Computed values

G0W0@HSE06 with spin-orbit coupling run on AuCaAs (P6_3/mmc), start: HSE06 finished: G0W0 class margin = 0.87 eV
G0W0@HSE06 with spin-orbit coupling run on Sb2Po2Se (R-3m), start: HSE06 finished: G0W0 class margin = 0.60 eV, E_inv (G0W0, negative for inverted bands) = -0.86 eV, lasting inversion energy E_inv at the G_0W_0 level = -0.60 eV